{"formula": "bare TiN(100)", "case": "reaction AlMe2(OiPr) → AlMe(OiPr)* + Me* (dissociative adsorption), 1.16 nm² cell", "xc": "r²SCAN+rVV10", "remark": "its electronic state is in doubt", "TS bond length of the Al–C bond that is cleaved [angstrom]": 3.34, "νi(TS), lower bound [cm-1]": 110}